Calculated properties

An O atom (in C4H10O3P; bonded to P; accepting 2 H bonds from O) of reacted BuPO3H2 (split into C4H10O3P (on Hf) and H (on O)) on amorphous HfO2 with 6.7 OH per nm² (coverage 0.42 per nm²) was studied in HSE06 ΔSCF on r2SCAN+rVV10 geometries (remark: its lab check passed, but had no case like this; one small patch, and a learned potential made the glass; other products may be lower), where its EB(O 1s) (adsorbate-free surface E_vac = 0, calibrated to one experimental line) equals 535.41 eV and its ΔEB(O 1s) relative to the substrate line equals 1.06 eV. An O atom (bonded to C, and to 2 Zn of the surface) of intact adsorbed hexafluoroacetylacetone (enol) on hydroxylated wurtzite ZnO(0001), with 5.6 bridging OH per nm² (coverage 0.92 per nm²) was studied in PBEsol ΔSCF on r2SCAN+rVV10 geometries (remark: its lab check passed, but had no case like this; the slab has an unscreened polarization field; the slab's own field lowers the top's lines by roughly 0.2 eV against the substrate's; a bond of the surface opens), where its EB(O 1s) (adsorbate-free surface E_vac = 0, calibrated to one experimental line) equals 534.62 eV and its ΔEB(O 1s) relative to the substrate line equals 1.09 eV.